DFT results

PBE run on Al1 As1 In2 P2(11-20) [P3m1, no. 156], 10.4 Å film finished: mean distance to the nearest neighbour = 2.477 Å, distance between the film's outermost nuclei = 8.901 Å, shortest distance between two atoms = 2.332 Å
PBE run on C3 Si5(11-20) [R3m, no. 160], 7.9 Å film finished: mean distance to the nearest neighbour = 1.854 Å, distance between the film's outermost nuclei = 7.902 Å, shortest distance between two atoms = 1.373 Å
PBEsol run on Ag1 Au1 In2 O4(11-20) [P-6m2, no. 187], 4.9 Å film finished: mean distance to the nearest neighbour = 2.033 Å, distance between the film's outermost nuclei = 3.290 Å, shortest distance between two atoms = 1.986 Å
PBEsol run on half-Heusler NiMnSb [F-43m], (110) surface, 10.3 Å film finished: mean distance to the nearest neighbour = 2.472 Å, distance between the film's outermost nuclei = 8.442 Å, shortest distance between two atoms = 2.373 Å
PBEsol run on Hf3SiO8 [Cmmm], (100) surface, 9.9 Å film finished: mean distance to the nearest neighbour = 1.904 Å, distance between the film's outermost nuclei = 8.976 Å, shortest distance between two atoms = 1.725 Å
PBE+D3(BJ) run on vulcanite (CuTe) [Pmmn], sheet, 1 layer finished: mean distance to the nearest neighbour = 2.589 Å, height between the outermost atoms = 3.892 Å, lattice constant a = 3.173 Å, lattice constant b = 3.966 Å
PBE+D3(BJ) run on SnSSe [P21/m], sheet, 2 layers finished: mean distance to the nearest neighbour = 2.628 Å, height between the outermost atoms = 9.193 Å, mean spacing of the layers = 5.962 Å
PBE run on Ni(111), 4.1 Å film finished: mean distance to the nearest neighbour = 2.443 Å, distance between the film's outermost nuclei = 1.976 Å, shortest distance between two atoms = 2.443 Å
PBE run on B2 CoAl(110), 10.1 Å film finished: mean distance to the nearest neighbour = 2.439 Å, distance between the film's outermost nuclei = 8.270 Å, shortest distance between two atoms = 2.400 Å
rev-vdW-DF2 run on CdSiCl6 [R3], sheet, 1 layer finished: mean distance to the nearest neighbour = 2.293 Å, height between the outermost atoms = 2.656 Å, lattice constant a = 6.318 Å
rev-vdW-DF2 run on SnPS3 [R-3], sheet, 2 layers finished: mean distance to the nearest neighbour = 2.224 Å, height between the outermost atoms = 9.774 Å, mean spacing of the layers = 6.408 Å
PBE+D3(BJ) run on CdI2-type VTe2, free-standing 2D crystal, 3 layers finished: mean distance to the nearest neighbour = 2.676 Å, height between the outermost atoms = 16.41 Å, mean spacing of the layers = 6.468 Å
PBE+D3(BJ) run on Ga1 In1 S2 [R3m, no. 160], free-standing 2D crystal, 1 layer finished: mean distance to the nearest neighbour = 2.444 Å, height between the outermost atoms = 4.950 Å, lattice constant a = 3.721 Å
PBE run on InGaBi2 [P42/nmc], (001) surface, 14.8 Å film finished: mean distance to the nearest neighbour = 3.035 Å, distance between the film's outermost nuclei = 13.46 Å, shortest distance between two atoms = 2.995 Å
PBE run on hexagonal close-packed Zn(0001), 7.4 Å film finished: mean distance to the nearest neighbour = 2.656 Å, distance between the film's outermost nuclei = 4.824 Å, shortest distance between two atoms = 2.656 Å
PBEsol run on Ge1 Si1 Sn2(010) [Cm, no. 8], 5.5 Å film finished: mean distance to the nearest neighbour = 2.707 Å, distance between the film's outermost nuclei = 3.706 Å, shortest distance between two atoms = 2.557 Å
PBEsol run on CaSrF4 [R-3m], (11-20) surface, 4.0 Å film finished: mean distance to the nearest neighbour = 2.271 Å, distance between the film's outermost nuclei = 2.187 Å, shortest distance between two atoms = 2.229 Å
PBE+D3(BJ) run on TaMoS4 [C2/m], sheet, 2 layers finished: mean distance to the nearest neighbour = 2.423 Å, height between the outermost atoms = 9.130 Å, mean spacing of the layers = 5.986 Å
PBEsol run on Pd1 Si2 Ti1(100) [Pmn2_1, no. 31], 3.9 Å film finished: mean distance to the nearest neighbour = 2.454 Å, distance between the film's outermost nuclei = 2.268 Å, shortest distance between two atoms = 2.424 Å
PBE run on rock-salt LiCl [Fm-3m], (110) surface, 14.6 Å film finished: mean distance to the nearest neighbour = 2.452 Å, distance between the film's outermost nuclei = 12.84 Å, shortest distance between two atoms = 2.359 Å
PBE run on InAuSb2 [R3m], (11-20) surface, 6.8 Å film finished: mean distance to the nearest neighbour = 2.717 Å, distance between the film's outermost nuclei = 5.530 Å, shortest distance between two atoms = 2.638 Å
PBE+D3(BJ) run on BaSnF4 [P4/nmm], sheet, 1 layer finished: mean distance to the nearest neighbour = 2.348 Å, height between the outermost atoms = 8.295 Å, lattice constant a = 4.407 Å
PBEsol run on RuNiGe2 [P21], (001) surface, 14.2 Å film finished: mean distance to the nearest neighbour = 2.392 Å, distance between the film's outermost nuclei = 13.64 Å, shortest distance between two atoms = 2.353 Å
PBE+D3(BJ) run on gamma-GaSe [R3m, no. 160], free-standing 2D crystal, 4 layers finished: mean distance to the nearest neighbour = 2.467 Å, height between the outermost atoms = 28.64 Å, mean spacing of the layers = 7.935 Å